Simulation summary

r2SCAN meta-GGA gives ordered Sn0.375Ge0.625 (#8) ((001) plane strained biaxially by +3%) a lowest zone-center optical phonon frequency (negative if imaginary) of 46.19 1/cm.
DFT (PBEsol) predicts that RuZn2Zr3 (#123) has a lowest zone-center optical phonon frequency (negative if imaginary) of 84.82 1/cm.